PBE gives Al$_3$InSc$_4$N$_8$ in C2/m (+0.5% uniaxial strain along [100]) an average volume per atom of 11 Å³/atom.
PBEsol gives InSc$_2$N$_3$ in C2/m (C2/m order with 44% unlike pairs) an average volume per atom of 12 Å³/atom.
LDA gives CsBr$_2$F in P4/mmm an average volume per atom of 30 Å³/atom.
PET-OMAD-S (machine-learned potential) predicts that Al$_2$GaInN$_4$ in Pmm2 has an average volume per atom of 11 Å³/atom.
PBE predicts that ZnSnPAs in I212121 (-1% biaxial strain in the (001) plane) has an average volume per atom of 24 Å³/atom.
MACE-MPA-0 (machine-learned potential) predicts that Mo$_2$W$_3$HfN$_6$ in P$\bar{3}$m1 (+2% biaxial strain in the (0001) plane) has an average volume per atom of 11 Å³/atom.
PBE gives Al$_3$Cu$_3$N$_2$F$_6$ in P$\bar{4}$m2 (at 8 GPa) an average volume per atom of 10 Å³/atom.
LDA predicts that Zr3CN in R3c has an average volume per atom of 14 Å³/atom.
PBEsol gives NiPdPtFe in Pmmm (-1.5% biaxial strain in the (010) plane) an average volume per atom of 13 Å³/atom.
PBEsol predicts that Sn$_2$In$_2$Au in Aea2 (+4.5% biaxial strain in the (001) plane) has an average volume per atom of 25 Å³/atom.
r2SCAN gives Ru2CoPtAl4 in #65 an average volume per atom of 13 Å³/atom.
r2SCAN predicts that Ti$_2$CaSrO$_6$ in Imm2 has an average volume per atom of 12 Å³/atom.